crystal	symmetry	case	theory	remark	computed largest gap near E_F [eV]
Hf₂ZrSnO₈	Pmmm	v_Hf× defect (site 2 of 2), periodic cell with 24 atoms	HSE03	doubtful	0.991